DFT results

GGA-PBEsol gives Co<sub>2</sub>NiSi<sub>6</sub> in I4/mmm a density of states within about 0.2 eV of the Fermi level of 0.244 states/eV per atom.